Simulation summary

Crystal, Symmetry, Theory, net spin moment [Bohr magnetons per atom], measured
LaTiO3, P-3m1, DFT (LDA), 0.00, "LaTiO3 (phase not stated): saturation moment per atom 0.0014 μB (polycrystal, 4.2 K, weak ferromagnet, approximate value)"